Computed values

5-layer stack of MoS2 in AbA CaC BcB CbC BaB stacking, stacking listed bottom to top, anions in uppercase
functional: r²SCAN+rVV10
remark: not checked against measurements
E_VBM(Γ) − E_vac (top side): -5.544 eV
layer 1 character of the valence-band maximum (bottom layer = 1): 14 %
layer 2 character of the valence-band maximum (bottom layer = 1): 40 %
layer 3 character of the valence-band maximum (bottom layer = 1): 30 %
layer 4 character of the valence-band maximum (bottom layer = 1): 13 %
layer 5 character of the valence-band maximum (bottom layer = 1): 3 %

reaction Ru(CO)5(g) → Ru(s) + 5/2 C(s) + 5/2 CO2(g)
functional: RPBE//rev-vdW-DF2
remark: this method missed its lab check, putting depositions too far uphill
ΔE_rxn (electronic): -2.17 eV
Gibbs reaction energy at 200 °C, all gases at 1 bar each: -2.57 eV
Gibbs reaction energy at 300 °C, all gases at 1 bar each: -2.67 eV
Gibbs reaction energy at 400 °C, all gases at 1 bar each: -2.75 eV